Simulation summary

amorphous SiO2 surface bearing 4.1 OH groups per nm², bis(cyclopentadienyl)dihydridomolybdenum adsorbed on a full inhibitor layer of acetic acid (bound by AcOH + OH* → C2H3O2* + H2O; 3.4 per nm²), 1.45 nm² periodic slab model
functional: HSE06-D3(BJ)//r2SCAN+rVV10
remark: not checked against measurements; one patch of a glass that a learned potential made; the slab has a lower form
molecular adsorption energy (negative if bound): -0.79 eV

amorphous HfO2 with 6.7 F per nm², tricarbonyl(trimethylenemethane)ruthenium adsorbed, 1.19 nm² cell
functional: ωB97M-V//r2SCAN+rVV10
remark: not checked against measurements; one patch of a glass that a learned potential made; the slab has a lower form
molecular adsorption energy (negative if bound): -1.09 eV

TiN(100) (clean surface), MoCl5 adsorbed on a full inhibitor layer of benzoic acid (bound by PhCOOH → C7H5O2* + ½ H2; 5.6 per nm²), less one molecule per cell,, 1.78 nm² periodic slab model
functional: r2SCAN+rVV10
remark: not checked against measurements; the adsorbed precursor is ionized, so this holds only at about one per cell
molecular adsorption energy (negative if bound): -2.07 eV

W(110) (clean surface), tetrakis(dimethylamido)molybdenum adsorbed on a full inhibitor layer of aniline (bound by aniline → C6H6N* + ½ H2; 2.7 per nm²), 1.48 nm² periodic slab model
functional: optB88-vdW//r2SCAN+rVV10
remark: not checked against measurements
molecular adsorption energy (negative if bound): -0.99 eV

Ru(0001) (clean surface), tris(acetylacetonato)iridium adsorbed, 1.57 nm² periodic slab model
functional: r2SCAN+rVV10
remark: crowded by its periodic images; the adsorbed molecule has a nearly broken bond
molecular adsorption energy (negative if bound): -4.49 eV